## Tl3NbS4(131) (Fdd2)
r²SCAN+rVV10 results
remark: perhaps lowered by a distortion
surface energy: 0.27 J/m2